DFT results

Compound & Symmetry & Case & Method & Remark & Surface energy [J/m2] & lab value \\
\hline
(100)-oriented Ti2MoSi surface & #216 & - & r²SCAN & - & 1.99 & - \\
(010)-oriented Zr3Sb surface & #63 & - & r²SCAN & - & 1.29 & - \\
Ni22Ge7Se4 & Amm2 & (001) surface & r2SCAN+rVV10 & - & 0.17 & - \\
(110)-oriented TiSn2O6 surface & #136 & - & r²SCAN & - & 1.04 & - \\
NdSmAl2O6 & R32 & (02-21) surface & r²SCAN & - & 1.70 & - \\
(111)-oriented CuMg2ScSe4 surface & #8 & - & r²SCAN & - & 0.40 & - \\
(20-21)-oriented beryllium polonide surface & #186 & - & r²SCAN & may be polar & 0.44 & - \\
(210)-oriented NbCoP surface & #62 & - & r²SCAN & - & 1.99 & - \\
(010)-oriented Hg3Cd8MoTe8Se4 surface & #8 & - & r2SCAN+rVV10 & - & 0.33 & - \\
(010)-oriented CaGa4 surface & #12 & - & r²SCAN & perhaps lowered by a distortion & 0.70 & - \\
TaMo5N9 & Cm & (11-3) surface & r²SCAN & - & 2.19 & - \\
(10-11)-oriented alpha-trisilicon tetranitride surface & - & - & r²SCAN & may be polar & 3.01 & Si3N4 (phase not stated): mean surface energy 1.8 J/m² (powder, clean, not oxidised) \\
(C3AsN3F8)3(C3AsN3IF7) & #1 & (-111) face & r2SCAN+rVV10 & - & 0.13 & - \\
(10-11)-oriented Pt4CuB2 surface & #164 & - & r²SCAN & - & 1.34 & - \\
Co3NiSi4 & R3 & (3-1-21) surface, no spin & r²SCAN & - & 1.86 & - \\
CaAg2V4O12 & P4/nbm & (111) surface & r²SCAN & - & 0.52 & - \\
LaOs4B4 & P42/n & (110) surface & r²SCAN & - & 2.19 & - \\
(112)-oriented orthorhombic strontium zirconium trioxide surface & #62 & - & r²SCAN & - & 1.32 & - \\
(0001)-oriented ordered Rb0.5K0.5TaTeO6 surface & #149 & - & r²SCAN & may be polar & 0.85 & - \\
(001)-oriented Sr2RuTaO6 surface & #14 & - & r²SCAN & may be polar & 1.37 & - \\
MnC2H3PO6·2H2O & P21/c & (100) surface & r2SCAN+U+rVV10 & - & 0.58 & - \\
Ac2OsN3 & Immm & (100) surface & r2SCAN+rVV10 & - & 1.40 & - \\
(001)-oriented Sc3Zr4Pd4 surface & #139 & - & r²SCAN & - & 1.07 & - \\
(100)-oriented pyrochlore cadmium pyrotantalate surface & - & - & r²SCAN & may be polar & 1.54 & - \\